DFT results

compound  space group  case  functional  result
MnCoBi3  Cmmm  +5.4% shear deformation between [001] and [010]  PET-OMat-S (machine-learned potential)  E_strain 1.131 meV per atom; shear stress σ_s 0.316 GPa
Sr2Si3  Cmcm  biaxial ε_∥ = -1.2%, (001) plane  r2SCAN  E_strain 2.130 meV per atom; average in-plane normal stress (+ tensile, − compressive) -0.979 GPa
BeCu2GeS4  I-4  biaxial ε_∥ = -1.5%, (001) plane  PET-OMat-S+D3(BJ) (machine-learned potential)  E_strain 2.827 meV per atom; average in-plane normal stress (+ tensile, − compressive) -1.817 GPa
Re3Ru  Imm2  -3.6% [001] uniaxial strain, lateral dimensions fixed  PET-OMat-S (machine-learned potential)  E_strain 34.64 meV per atom; stress along the uniaxial loading direction (positive for tension) -21.64 GPa
orthorhombic BeSiN2  Pna21  -1% biaxial strain in the (010) plane  PET-MAD-S 1.6 (machine-learned potential)  E_strain 3.068 meV per atom; average in-plane normal stress (+ tensile, − compressive) -5.857 GPa
CaNi2As2  P4/nmm  biaxial ε_∥ = -4.5%, (001) plane  r2SCAN  E_strain 33.46 meV per atom; average in-plane normal stress (+ tensile, − compressive) -7.317 GPa
ordered Si0.5Ge0.375Sn0.125  Pmm2  biaxial ε_∥ = +4.5%, (010) plane  GFN1-xTB (tight binding)  E_strain 38.86 meV per atom; average in-plane normal stress (+ tensile, − compressive) 5.368 GPa
ilmenite-type manganese metagermanate  R-3  biaxial ε_∥ = -1%, (0001) plane  rigid-ion Morse (force field)  E_strain 2.863 meV per atom; average in-plane normal stress (+ tensile, − compressive) -4.410 GPa
D0a NbNi3  -  +0.75% shear deformation between [010] and [100]  MACE-MPA-0 (machine-learned potential)  E_strain 0.175 meV per atom; shear stress σ_s 0.598 GPa
hafnium trisulphide (HfS3)  P2_1/m  +3% axial strain in the [100] direction  PET-OMAD-S+D3(BJ) (machine-learned potential)  E_strain 6.174 meV per atom; stress along the uniaxial loading direction (positive for tension) 3.359 GPa
La6GdSe8  Fm-3m  biaxial ε_∥ = -1.2%, (001) plane  PET-OMat-S (machine-learned potential)  E_strain 4.195 meV per atom; average in-plane normal stress (+ tensile, − compressive) -1.936 GPa
Co4Pt5Cu  P4/mmm  +1% biaxial strain in the (001) plane  EAM (force field)  E_strain 1.252 meV per atom; average in-plane normal stress (+ tensile, − compressive) 1.515 GPa